At the PBEsol+U level, NaCoF3(100) in Pnma, no. 62 (11.2-Å-thick slab) (remark: not the ground state) shows a net magnetic moment μ of 0.60 μ_B/atom. According to PET-MAD-S 1.6 (machine-learned potential), a neutral Hf-on-Nb antisite in Hf4NbN4 in I4/m (36-atom cell, from the pure elements) has an E_form of -0.63 eV.